BaYPt2Ga2 [#164] was studied in r²SCAN, where its Im ε_inter at ħω = 0.5 eV equals 64, its Im ε_inter at ħω = 0.75 eV equals 34, its Im ε_inter at ħω = 1 eV equals 26, its Im ε_inter at ħω = 1.25 eV equals 19, its Im ε_inter at ħω = 1.5 eV equals 14 and its Im ε_inter at ħω = 2 eV equals 11.

Ti2AuC [#63] was studied in r²SCAN, where its Im ε_inter at ħω = 3 eV equals 13 and its Im ε_inter at ħω = 5 eV equals 12.

Within r²SCAN, Rh3Zn3Ga [#65] is found to have an Im ε_inter at ħω = 0.5 eV of 22, an Im ε_inter at ħω = 0.75 eV of 16, an Im ε_inter at ħω = 1 eV of 17, an Im ε_inter at ħω = 1.25 eV of 18, an Im ε_inter at ħω = 1.5 eV of 19 and an Im ε_inter at ħω = 2 eV of 18.

Sc4Pd3Ge [#166] was studied in r²SCAN, where its Im ε_inter at ħω = 3 eV equals 7.7 and its Im ε_inter at ħω = 5 eV equals 14.